When the Hf-Co-Au compound Hf₃Co₈Au (#160) is calculated with PBEsol+DMFT, the max. long-lived d moment (PM state) is 0.505 μ_B, the largest instantaneous d-electron local moment is 1.514 μ_B and the quasiparticle mass enhancement factor m*/mb is 1.677.
When Ir2TiGa (Fm-3m) is calculated with TM, the V/N is 14.3 Å3/atom.